DFT results

Crystal & Symmetry & Case & Method & Remark & Result & measured \\
\hline
BaNi2As2O8 & R-3 & In substituting for Ni, 1 in 8 & r²SCAN & - & substitution energy 0.86 eV & - \\
WHg2TlF6 & Immm & (001) surface, 9.7 Å film & r2SCAN+SOC & - & density of states within about 0.2 eV of the Fermi level 1.079 states/eV per atom & - \\
orthorhombic ordered Si$_{0.5}$Ge$_{0.5}$(100) surface & No. 58 & H-passivated thin film, t = 11.1 Å & LDA & - & calculated band gap 1.19 eV & Si0.5Ge0.5 (alloy, amorphous): optical gap 1.45 eV (film, hydrogenated a-Si,Ge:H, about 50 at.% Ge, glow discharge, Tauc plot) \\
LaAuAl5Ga & P4mm & - & PET-OMAD-S (machine-learned potential) & - & shear modulus (Hill average) 30.43 GPa; Young's modulus (Hill average) 80.77 GPa; highest zone-centre vibration of the computed cell 368.4 cm⁻¹; energy of mixing from LaAuGa6 and LaAuAl6 in the P4/mmm structure -55.75 meV/atom; Poisson's ratio (Hill average) 0.327; longitudinal speed of sound in a polycrystal 4.516 km/s & - \\
Cu2Sb-type MnAlGe & P4/nmm & In substituting for Ge, 1 in 8 & PBEsol+DMFT & - & largest lasting moment of a d shell in the paramagnet 2.195 μB; largest instantaneous moment of a d shell 2.743 μB & - \\
trigonal ordered Ga$_{0.5}$Al$_{0.5}$Te$_{0.125}$Se$_{0.875}$ & No. 156 & - & r2SCAN+D3(BJ) & - & lattice constant a 3.792 Å; lattice constant c 32.67 Å & - \\
Cu3Au-type MnPt$_3$ & - & cobalt-for-manganese substitution, 1 out of 8 & HSE12s & - & largest spin moment on one atom 4.438 μB & - \\
orthorhombic scandium zinc nitride (Sc$_3$ZnN) & No. 74 & - & MS0 & - & formation energy -1.05 eV/atom & - \\
trigonal strontium iron gallium oxide (Sr$_3$Fe$_2$GaO$_9$) & No. 164 & neutral missing strontium atom (site 1 of 2), 45-atom supercell & PBEsol+DMFT & - & largest lasting moment of a d shell in the paramagnet 3.075 μB; largest instantaneous moment of a d shell 3.322 μB & - \\
hexagonal intermetallic Y$_2$Fe$_3$Al & No. 194 & - & MACE-MPA-0 (machine-learned potential) & - & volume 17.0 Å³/atom & - \\
BaSrZnP2 & Cmc21 & (100) surface, 8.5 Å film & GGA-PBEsol & - & electron affinity 2.48 eV & - \\
monoclinic GdH$_2$O$_2$Cl & No. 11 & - & GGA-PBEsol & - & largest spin moment on one atom 6.887 μB & - \\
orthorhombic intermetallic Y$_2$Rh$_2$Zn(010) surface & No. 71 & d$_{slab}$ = 11.6 Å & GGA-PBEsol & - & work function 3.58 eV & - \\
trigonal ordered Hf$_{0.5}$Zr$_{0.25}$Ti$_{0.25}$S$_2$ & No. 156 & neutral missing sulfur atom (site 6 of 8), 36-atom supercell & HSE06+D3(BJ) & doubtful & calculated widest gap near the Fermi level 1.048 eV & - \\
orthorhombic lanthanum nickel telluride (La$_5$NiTe$_2$) & No. 55 & (100)-oriented surface, d$_{slab}$ = 8.1 Å & HSE & - & density of states within about 0.2 eV of the Fermi level 1.058 states/eV per atom & - \\
TiW3 & Fm-3m & neutral Ti-on-W antisite (next to 8 W), 32-atom cell, W-rich & SCAN+rVV10 & doubtful: it includes the strain energy of another functional's geometry & formation energy 0.89 eV & - \\
tetragonal intermetallic FePd$_3$ & No. 139 & molybdenum-for-iron substitution, 1 out of 8 & r²SCAN & - & lattice constant a 3.892 Å; lattice constant c 7.638 Å; mean distance from the doped site to its 12 nearest neighbours 2.728 Å; change in volume per atom 0.487 % & - \\
hexagonal Sc$_2$SbBi & No. 194 & - & GGA-PBEsol & - & bulk modulus 68 GPa & - \\
tetragonal intermetallic Mg$_3$Sc$_{12}$Zr & No. 123 & lanthanum-for-scandium substitution (site 2 of 5), 1 out of 24 & N12 & - & density of states within about 0.4 eV of the Fermi level 1.668 states/eV per atom & - \\
La4BiAs2Te & P-1 & - & PET-OMat-S (machine-learned potential) & - & volume 32.5 Å³/atom & - \\
monoclinic intermetallic CrRhPtPd & No. 6 & neutral rhodium-on-chromium antisite, 32-atom supercell & r²SCAN & - & density of states within about 0.4 eV of the Fermi level 0.854 states/eV per atom; spin polarisation near the Fermi level 10.02 %; net spin moment of the cell 0.920 μB; largest spin moment on one atom 2.780 μB & - \\
hexagonal intermetallic Ti$_2$PtAl$_3$ & No. 194 & - & MACE-MPA-0 (machine-learned potential) & without LO-TO splitting & highest zone-center phonon 434 cm-1 & - \\
tetragonal tantalum palladium telluride (TaPd$_6$Te) & No. 123 & neutral missing palladium atom (next to 8 Pd, 2 Ta and 2 Te), relative to the pure elements, supercell of 32 atoms & HSE & doubtful: it includes the strain energy of another functional's geometry & formation energy 1.69 eV & - \\
orthorhombic ordered Ga$_{0.125}$Al$_{0.875}$N & No. 38 & neutral missing aluminum atom (site 1 of 5), 48-atom supercell & DD-r2SCANH & doubtful: a hybrid seldom loses a moment, so this one has probably kept a false state from its start & calculated widest gap near the Fermi level 3.379 eV; calculated gap between filled and empty levels 0.000 eV; net spin moment of the cell 0.000 μB; largest spin moment on one atom 0.519 μB & - \\
GdCo2B2 & - & (101) film, about 10 Å thick, with Pt for the outermost Co & GGA-PBEsol & - & mean distance to the nearest neighbour 2.149 Å; height between the outermost atoms 8.765 Å; distance from a replaced site to the nearest atom of the rest of the film 2.010 Å & - \\
tetragonal intermetallic WRuCo$_2$ & No. 123 & neutral missing cobalt atom, relative to the pure elements, supercell of 32 atoms & HSE & doubtful: it includes the strain energy of another functional's geometry & formation energy 2.21 eV & - \\
monoclinic calcium bismuth oxide (CaBiO$_3$) & No. 14 & (010)-oriented surface, d$_{slab}$ = 6.0 Å & MACE-MPA-0 (machine-learned potential) & - & surface energy 0.61 J/m2 & - \\
tetragonal MgAg$_2$AsS$_4$ & No. 82 & - & MS0 & - & density of states within about 0.4 eV of the Fermi level 0.305 states/eV per atom & - \\
tetragonal lead cadmium mercury selenide (PbCdHg$_2$Se$_4$) & No. 121 & - & GGA-PBEsol & - & volume 31.1 Å³/atom & - \\
Co2NiCuAl4 & Amm2 & neutral N interstitial, 32-atom cell, from the pure elements & MACE-MPA-0 (machine-learned potential) & - & formation energy 1.04 eV & - \\
FrMnSb & P4/nmm & Ge substituting for Sb, 1 in 8 & GAM & doubtful: it includes the strain energy of another functional's geometry & substitution energy 1.35 eV & - \\
tetragonal Sn$_3$Sb$_2$As(100) surface & No. 139 & d$_{slab}$ = 8.5 Å & HSE & - & density of states within about 0.2 eV of the Fermi level 0.397 states/eV per atom & - \\